DFT results

| formula | space group | case | method | result | observed |
|---|---|---|---|---|---|
| MgRh2TiO6 | Pc | - | r2SCAN+U | four-phonon contribution to the total scattering rate of heat-carrying phonons at 300 K (BTE, r2SCAN+U) 3.5 %; phonon thermal conductivity over coefficient of linear thermal expansion (κ_ph/α) at 300 K from r2SCAN+U 2.02 MW/m | - |
| Tc8ZrSc3 | P3m1, trigonal | (10-13) surface plane | DFT (r2SCAN) | surface formation energy 2.5 J m-2 | - |
| TiHf2S6 | C2/m, monoclinic | - | rev-vdW-DF2 | theoretical density 5.24 g cm⁻³; ΔE vs. competing phases 14 meV atom⁻¹ | - |
| Zr3NiAl2N | Fd-3m | (111) surface, no spin | DFT (r2SCAN) | surface formation energy 2.0 J m-2 | - |
| ZnMgSe2 | R3m, rhombohedral | - | r2SCAN+rVV10 | theoretical density 4.25 g cm⁻³; ΔE vs. competing phases 25 meV atom⁻¹; energy of cohesion 3.35 eV atom⁻¹ | - |
| Pa2MgO6 | C2/c, monoclinic | - | r2SCAN0 | E_f -3.8 eV atom⁻¹ | - |
| silica | C2/m, monoclinic | - | r2SCAN+U+rVV10 | E_f -3.1 eV atom⁻¹ | SiO2 (c II, P3121): formation enthalpy = -910.7 kJ/mol (298.15 K, crystalline form stable below 848 K) |
| Ga3GeSbAs2 | Imm2, orthorhombic | - | r2SCAN+rVV10 | modulus of rigidity (G) 43 GPa; Young's modulus E 107 GPa | - |